Q: What does SG4 give for TaCu₆Al₅ (Cmmm)?
A: The N(E) within ~0.4 eV of EF is 0.393 states/eV per atom.

Task: estimate the rev-vdW-DF2 result for BaLa₂Nb₂O₉ (I4/mmm).
Answer: median energy of optical transitions 7.097 eV

Task: estimate the PET-OMat-S (machine-learned potential) result for MnWCo₃ (Cc).
Answer: bulk modulus B 186 GPa

Task: estimate the WC result for ThCr2Si2-type BaRh₂As₂ ([001] axis strained uniaxially by -1%).
Answer: N(E) within ~0.2 eV of EF 0.709 states/eV per atom, ΔE vs. the undeformed cell 0.389 meV atom⁻¹ and tension-positive uniaxial stress -0.539 GPa

Q: What does LDA give for BaHTeI (P6₃mc) (remark: doubtful: it relaxed to a cell whose proportions differ from the given one's by over 8%)?
A: The directional harmonic mean hole mass ⟨1/mh*⟩⁻¹ is 0.795 m0, the c11 is 27.23 GPa, the c12 is 32.94 GPa, the c13 is 13.57 GPa and the c33 is 9.60 GPa.

Task: estimate the r2SCAN+rVV10 result for ordered CGe₀.₅Si₀.₅ (R3m) (ε_biax = -3% in the (0001) plane).
Answer: calculated band gap Eg 0.00 eV

Task: estimate the TASK result for BaLiBi (P6₃/mmc).
Answer: average electron effective mass 0.39 m0

Experimentally, unstrained Sr2IrO4 (I41/acd) has a saturation moment per atom of 0.02 μB (weak ferromagnetic net moment from canted spins).
Task: estimate the HLE16 result for Sr₂IrO₄ (P4/mmm) (ε_biax = -3% in the (100) plane).
Answer: net magnetization 0.00 μB per atom

Q: What does r²SCAN give for Sc₃Hf₂TaCo₆ (Cmmm)?
A: The net magnetization is 0.35 μB per atom.

Task: estimate the PET-OMat-S (machine-learned potential) result for Cu₃Ag₃In₂ (R3̄m) (ε_biax = -3% in the (101̄0) plane).
Answer: mean atomic volume 16.4 Å³ per atom

Task: estimate the PET-OMat-S (machine-learned potential) result for Cd₂BiSbO₆ (R3̄) (remark: without LO-TO splitting).
Answer: highest-frequency Γ mode without LO–TO splitting 617 1/cm

Q: What does rev-vdW-DF2 give for HgGaCl₄ (P1̄) ([100] axis strained uniaxially by +2.4%)?
A: The mean atomic volume is 27.2 Å³ per atom.